- Rh<sub>3</sub>In<sub>2</sub>Sn<sub>2</sub> in R-3m, rhombohedral, Mössbauer hyperfine parameters of 119Sn: r²SCAN δ(Sn) relative to CaSnO<sub>3</sub> or SnO<sub>2</sub> 1.53 mm/s, ΔE<sub>Q</sub>(Sn) -1.04 mm/s, tin electric field gradient (V<sub>zz</sub>) 12.5 ×10²¹ V/m², (V<sub>xx</sub> − V<sub>yy</sub>)/V<sub>zz</sub> at the Sn site 0.00